Electrons in MgHfN2 in Pnma was studied in HSE06 + SOC, where its peak thermoelectric power factor per relaxation time at 300 K equals 6.7 ×10¹⁰ W/(m K² s), its peak thermoelectric power factor per relaxation time at 600 K equals 17 ×10¹⁰ W/(m K² s) and its peak thermoelectric power factor per relaxation time at 900 K equals 29 ×10¹⁰ W/(m K² s).

Holes in Cu2CdSnSe3S in Cm was studied in r2SCAN + SOC (remark: The undoped crystal's own electrons and holes change the coefficient by 10 μV/K or more up to 10¹⁹ per cm³ at 300 K, up to 10²⁰ at 600 K and up to 10²⁰ at 900 K, and the second set's often at heavier doping and lower temperature too. Those values, of which some even have their sign reversed, hang on the gap, and on giving electrons and holes the same relaxation time. r2SCAN usually makes a gap too narrow. HSE06 gives these bands a gap of 0.71 eV), where its (S²σ/τ)_max at T = 300 K subject to abs(S) ≥ 100 μV/K equals 14 ×10¹⁰ W/(m K² s).

Electrons in NaSrAs in P-62m was studied in HSE06 + SOC, where its peak thermoelectric power factor per relaxation time at 300 K equals 1.9 ×10¹⁰ W/(m K² s), its peak thermoelectric power factor per relaxation time at 600 K equals 7.3 ×10¹⁰ W/(m K² s) and its peak thermoelectric power factor per relaxation time at 900 K equals 16 ×10¹⁰ W/(m K² s).

Within r2SCAN + SOC, holes in KTlO in C2/m is found to have a peak thermoelectric power factor per relaxation time at 300 K of 12 ×10¹⁰ W/(m K² s), a peak thermoelectric power factor per relaxation time at 600 K of 30 ×10¹⁰ W/(m K² s) and a peak thermoelectric power factor per relaxation time at 900 K of 40 ×10¹⁰ W/(m K² s).

Within HSE06 + SOC, holes in Y2ScN3 in P-3m1 is found to have a peak thermoelectric power factor per relaxation time at 300 K of 9.7 ×10¹⁰ W/(m K² s), a peak thermoelectric power factor per relaxation time at 600 K of 31 ×10¹⁰ W/(m K² s) and a peak thermoelectric power factor per relaxation time at 900 K of 60 ×10¹⁰ W/(m K² s).

Electrons in CuAlTeS in I2_12_12_1 was studied in r2SCAN + SOC, where its peak thermoelectric power factor per relaxation time at 300 K equals 2.0 ×10¹⁰ W/(m K² s), its peak thermoelectric power factor per relaxation time at 600 K equals 5.5 ×10¹⁰ W/(m K² s) and its peak thermoelectric power factor per relaxation time at 900 K equals 15 ×10¹⁰ W/(m K² s).

Electrons in ZnGa2Te4 in P-42m was studied in r2SCAN + SOC (remark: The undoped crystal's own electrons and holes change the coefficient by 10 μV/K or more up to 10¹⁸ per cm³ at 900 K, and the second set's often at heavier doping and lower temperature too. Those values hang on the gap, and on giving electrons and holes the same relaxation time. r2SCAN usually makes a gap too narrow. HSE06 gives these bands a gap of 1.08 eV), where its peak thermoelectric power factor per relaxation time at 300 K equals 6.6 ×10¹⁰ W/(m K² s), its peak thermoelectric power factor per relaxation time at 600 K equals 20 ×10¹⁰ W/(m K² s) and its peak thermoelectric power factor per relaxation time at 900 K equals 38 ×10¹⁰ W/(m K² s).

Holes in TlPbI3 in Cmcm was studied in HSE06 + SOC, where its peak thermoelectric power factor per relaxation time at 300 K equals 9.5 ×10¹⁰ W/(m K² s), its peak thermoelectric power factor per relaxation time at 600 K equals 17 ×10¹⁰ W/(m K² s) and its peak thermoelectric power factor per relaxation time at 900 K equals 22 ×10¹⁰ W/(m K² s).